We ran DFT (r2SCAN) on Zn2TiON2 (P6_3mc, hexagonal) and found that its enthalpy of formation is -1.26 eV/atom.